DFT results

[r2SCAN] amorphous In-Ga-Zn oxide (In:Ga:Zn = 4:1:1), O atom (bonded to 2 In and 1 Ga; 3.52 Å from the defect) at interstitial H (charge -1; as H on metal; nearest metals In at 1.8 Å, Zn at 2.0 Å, In at 2.6 Å, Ga at 3.0 Å and Ga at 3.2 Å) (remark: such values missed their lab check; a learned potential made the glass; usually not the lowest form at this charge): ¹⁷O QCC (C_Q) = 5.47 MHz, asymmetry parameter η of the electric field gradient tensor = 0.67
[HSE06 on r²SCAN geometries] amorphous oxide with a metal composition of In:Ga:Zn = 1:2:1, O atom (bonded to 1 In, 1 Ga and 1 Zn; 3.01 Å from the defect) at interstitial H (charge -1; as H on metal; nearest metals Ga at 1.5 Å, Ga at 2.6 Å, Ga at 2.8 Å, Ga at 3.4 Å and Zn at 3.4 Å) (remark: such values missed their lab check; a learned potential made the glass; usually not the lowest form at this charge; includes a lasting rearrangement of the glass; the sign means little, as η is near 1): ¹⁷O QCC (C_Q) = 3.62 MHz
[LAK on r²SCAN geometries] amorphous In-Zn oxide (In:Zn = 1:3), O atom (bonded to 1 In and 3 Zn; 3.67 Å from the defect) at an O vacancy (charge +2; the missing O was bonded to 1 In and 3 Zn; nearest metals Zn at 2.3 Å, In at 2.3 Å, Zn at 2.6 Å, Zn at 2.7 Å and Zn at 2.7 Å) (remark: such values missed their lab check; a learned potential made the glass): ¹⁷O QCC (C_Q) = 3.81 MHz
[LAK on r²SCAN geometries] a-InGaO (In:Ga = 1:2), O atom (neighbours Ga at 1.91 Å (which has 4 O), Ga at 2.04 Å (5 O), In at 2.20 Å (6 O); 3.63 Å from the defect) at interstitial H (charge -1; as H on metal; nearest metals Ga at 1.7 Å, In at 2.1 Å, Ga at 2.5 Å, Ga at 3.1 Å and Ga at 3.4 Å) (remark: such values missed their lab check; a learned potential made the glass; usually not the lowest form at this charge): ¹⁷O QCC (C_Q) = 3.75 MHz, asymmetry parameter η of the electric field gradient tensor = 0.56
[LAK on r²SCAN geometries] amorphous oxide with a metal composition of In:Ga:Zn = 1:1:2, O atom (bonded to 1 In, 2 Ga and 1 Zn; 3.22 Å from the defect) at interstitial H (charge +1; as a hydroxyl; nearest metals Zn at 2.4 Å, In at 2.6 Å, In at 2.7 Å, Zn at 2.9 Å and Zn at 3.0 Å) (remark: such values missed their lab check; a learned potential made the glass): ¹⁷O QCC (C_Q) = 2.69 MHz
[HSE06 on r²SCAN geometries] amorphous In-Ga oxide (In:Ga = 3:1), O atom (bonded to 3 In; 2.64 Å from the defect) at interstitial H (charge +1; as a hydroxyl; nearest metals Ga at 2.5 Å, In at 2.6 Å, In at 2.9 Å, In at 3.0 Å and In at 3.1 Å) (remark: such values missed their lab check; a learned potential made the glass): ¹⁷O QCC (C_Q) = 6.70 MHz
[HSE06 on r²SCAN geometries] a-GaZnO (Ga:Zn = 1:5), O atom (bonded to 1 Ga and 3 Zn; 3.12 Å from the defect) at an O vacancy holding one H (charge -1; as H on metal; the missing O was bonded to 2 Ga and 1 Zn; nearest metals Ga at 1.4 Å, Ga at 1.6 Å, Zn at 1.7 Å, Zn at 3.2 Å and Zn at 3.3 Å) (remark: such values missed their lab check; a learned potential made the glass; it may ionize in a larger cell; metals trap two of the electrons, and in HSE06 such forms are almost never as stable as charge +1): ¹⁷O QCC (C_Q) = 1.55 MHz
[r2SCAN] amorphous InGaZnO4, O atom (bonded to 1 In and 2 Ga; to 1 In and 3 Ga without the defect; 2.06 Å from the defect) at an O vacancy holding one H (charge -1; as H on metal; the missing O was bonded to 2 Ga and 1 Zn; nearest metals Ga at 1.4 Å, Zn at 1.9 Å, Ga at 2.3 Å, Ga at 3.0 Å and Zn at 3.4 Å) (remark: such values missed their lab check; a learned potential made the glass; it may ionize in a larger cell; metals trap two of the electrons, and in HSE06 such forms are almost never as stable as charge +1): ¹⁷O QCC (C_Q) = 2.07 MHz, asymmetry parameter η of the electric field gradient tensor = 0.52